First-principles data

DFT-r2SCAN predicts that Y5TaWO12 (P-1, no. 2) has a shear modulus of 78 GPa and a Young's modulus of 202 GPa. r2SCAN+rVV10 predicts that CsTi21AlSn6Bi4 (Amm2, no. 38) has a formation energy of -0.34 eV per atom. r2SCAN+rVV10 gives Cs2C2O4 (Pbam, no. 55) a shear modulus of 9 GPa and a Young's modulus of 25 GPa. DFT-r2SCAN predicts that Zr6ON2(213) surface (Pnnm, no. 58) has a surface energy of 2.05 J/m². DFT-r2SCAN predicts that KLaNb4O12 (Pmn21) has a formation energy of -3.05 eV per atom. DFT-r2SCAN predicts that Ti3Co4Ga(02-21) surface (R-3m, no. 166) has a surface energy of 2.69 J/m². r2SCANh predicts that MgUHf22O24N16 (Pm, no. 6) has a formation energy of -2.96 eV per atom. DFT-HSE06 gives KNaNb2O6 (P4mm, no. 99) a calculated band gap of 3.03 eV. DFT-r2SCAN gives NiCo3Ge6Te6(10-11) surface (R-3, no. 148) a surface energy of 0.59 J/m². DFT-PBEsol predicts that RbIn31(101) surface (I4/mmm, no. 139) has a surface energy of 0.36 J/m². DFT-r2SCAN predicts that CoTe (P63/mmc, no. 194) has a bulk modulus of 81 GPa. DFT-r2SCAN gives MgWN2 (P31, no. 144) a bulk modulus of 239 GPa. DFT-r2SCAN gives K7Sc2In7O16 (R3m, no. 160) a net magnetic moment of 0.00 μB per atom. DFT-r2SCAN predicts that a dilute Cu solute in HfW7 (C2/m) has a heat of solution of Cu of 1.22 eV, a heat of solution of Cu at saturation of 1.29 eV, a change of volume by one atom of Cu of -6.1 Å³ and an excess of the heat at saturation over that from the element of 0.07 eV. DFT-r2SCAN gives TiCoRh2(212) surface (P4/mmm, no. 123) a work function of 4.46 eV. r2SCAN+rVV10 gives Cs2PtGe2 (C2/c, no. 15) (no spin) a volume of 32.8 Å³ per atom. r2SCAN, averaged at 300 K, over all directions predicts that CuMgBeAlS4 (Pc) has a mean hole mass of 3.33 mₑ. DFT-r2SCAN predicts that NiPt2Sn6 (P4bm, no. 100) has a density of 10.06 g/cm³, an energy above competing phases of 35 meV/atom, a cohesive energy of 4.26 eV/atom and a states at Fermi level of 0.37 per eV per atom. DFT-r2SCAN gives Pd3Cu (P-3m1) a volume of 14.2 Å³ per atom. DFT-HSE06 gives ordered Mg0.5Hg0.5S (I-42d, no. 122) a calculated band gap of 2.30 eV. G0W0 with spin-orbit coupling gives Cs4ZnSe3 (P213) a calculated band gap of 3.96 eV. DFT-r2SCAN gives LiPt3 (I4/mmm, no. 139) a formation energy of -0.34 eV per atom. DFT-r2SCAN predicts that TlSbF6 (R-3) has a formation energy of -2.48 eV per atom. r2SCAN+rVV10 predicts that Hf2GaGe2Te (Cmcm, no. 63) has a calculated band gap of 0.00 eV.